Calculated properties

Q: What does DFT-HSE06 give for AlTaP2N6 (space group C2/c, #15)?
A: The computed band gap is 2.2 eV.

Task: estimate the DFT-r2SCAN result for double perovskite Sr2AlSbO6.
Answer: volume 12 Å³/atom

Task: estimate the r²SCAN+U result for CuVF6 (space group P-1, #2).
Answer: computed least direct gap 1.26 eV

Task: estimate the DFT-r2SCAN result for LaNiSi3 (space group I4mm, #107).
Answer: computed band gap 0.0 eV

Q: What does r²SCAN+U give for Ba2TiReO6 (space group P4/mmm, #123)?
A: The formation energy is -2.9 eV/atom.

Task: estimate the r²SCAN+rVV10 result for Ni7Te3 (space group I4/mmm, #139) (remark: the magnetic order is undecided).
Answer: largest atomic moment 0.45 μB, magnetisation 0.19 T, size of the spin polarisation at Fermi level 33 % and lead of parallel spins over the best other order 1 meV per magnetic atom

Task: estimate the DFT-r2SCAN result for wurtz-stannite Ag2HgGeS4 (space group Pmn21).
Answer: computed band gap 0.6 eV

Task: estimate the r²SCAN+rVV10 result for PoTe (space group Fm-3m, #225).
Answer: magnetic moment 0.0 μB/atom

Q: What does r²SCAN+U give for MnWO4 (space group I4_1md, #109)?
A: The density is 7.17 g/cm³.
As measured, MnWO4 (huebnerite, P2/c) has a density of 7.228 g/cm³ (X-ray density).

Task: estimate the DFT-r2SCAN result for RbCuS (space group Cmcm) (no spin).
Answer: formation energy -0.9 eV/atom

Task: estimate the DFT-r2SCAN result for TlBi2O4Br (space group P4/mmm, #123).
Answer: density 9.08 g/cm³, energy above competing phases -1 meV/atom and cohesive energy 3.56 eV/atom

Q: What does DFT-r2SCAN give for RbNbS2 (space group P6_3/mmc, #194)?
A: The density is 4.76 g/cm³, the energy above competing phases is 54 meV/atom and the cohesive energy is 4.61 eV/atom.

Task: estimate the DFT-r2SCAN result for SrGeTeO6 (space group P312, #149).
Answer: bulk modulus 112 GPa

Q: What does DFT-r2SCAN give for Ti5Ir3C (space group P6_3/mcm, #193)?
A: The formation energy is -0.8 eV/atom.

Q: What does DFT-r2SCAN give for LuW (space group Pm-3m, #221)?
A: The magnetic moment is 0.0 μB/atom.

Q: What does DFT-r2SCAN give for Mn6Ru2Pt (space group I4/mmm)?
A: The volume is 14 Å³/atom.

Q: What does DFT-HSE06 give for CsRbTc2I6 (space group Fm-3m, #225)?
A: The computed band gap is 1.9 eV.

Q: What does DFT-r2SCAN give for MnOsN2 (space group Pc)?
A: The magnetic moment is 0.0 μB/atom.

Task: estimate the DFT-r2SCAN result for Mn3PbBi2 (space group P63/mmc).
Answer: volume 24 Å³/atom

Q: What does PBEsol+DMFT at 600 K give for LiNiO2 (space group P2_1/c, #14) (double counting: following, kelvin: 600)?
A: The magnetic ions' share of the states at the poorer edge of that gap is 48 %.

Q: What does DFT-r2SCAN give for the (0001) face of LaMgGa (space group P-62m, #189)?
A: The surface energy is 1.2 J/m2.

Task: estimate the r²SCAN+U result for MnFeI2F2 (space group I4_122, #98).
Answer: largest atomic moment 4.15 μB, magnetisation 0.00 T and lead of parallel spins over the best other order -22 meV per magnetic atom

Task: estimate the r²SCAN+U+rVV10 fit to orders result for TlNiCl3 (space group Pm-3m).
Answer: magnon bandwidth by the fit to orders 136 meV, Curie-Weiss temperature by the fit to orders -627 K and magnon speed by the fit to orders 56.9 km/s

Q: What does DFT-r2SCAN give for HoMnC2 (space group Amm2)?
A: The volume is 12 Å³/atom.